Computed values

V4SO7 (#44), two solute atoms near each other | MACE-MPA-0 (machine-learned potential) | energy of the pair relative to the two isolated defects: 0.017 eV
Ir4ZnSn7 (#71), two solute atoms near each other | PET-MAD-S 1.6 (machine-learned potential) | energy of the pair relative to the two isolated defects: 0.081 eV
Ta7Nb7V7C12P2 (#1), intermediate pair | HSE12s+SOC (remark: doubtful: it includes the strain energy of another functional's geometry) | energy of the pair relative to the two isolated defects: 0.029 eV
Fe3Nb3SO11 (#1), two solute atoms near each other | MACE-MPA-0 (machine-learned potential) (remark: not the ground state; doubtful: the cells may differ in a second way, such as a distortion that only some of them made, so their differences needn't come from the stated change) | energy of the pair relative to the two isolated defects: -0.808 eV
Y3CuSnSeS6 (P63), far pair | PET-MAD-S 1.6 (machine-learned potential) | energy of the pair relative to the two isolated defects: -0.051 eV
Ta9MoNb2C6 (#156), two solute atoms far from each other | CHGNet 0.3.0 (machine-learned potential) | energy of the pair relative to the two isolated defects: -0.028 eV
Zr6V5BiC2 (#160), intermediate pair | TM (remark: doubtful: it includes the strain energy of another functional's geometry) | energy of the pair relative to the two isolated defects: 0.064 eV
Pb6SnPTe6 (P1), far pair | GFN1-xTB (tight binding) (remark: doubtful) | energy of the pair relative to the two isolated defects: 0.813 eV